B3LYP-D4/C-PCM predicts that TS2 for Si–N bond cleavage in Si(NH2)3-N(CH3)SiH3 (SiCN cluster model) by aqueous HF2⁻ (3 further explicit waters, etchant at 1 mol/L, associative path; at this point: H transfer) has a d(Si–N) for the bond to the leaving group of 1.955 Å and an imaginary frequency magnitude of 800 cm-1.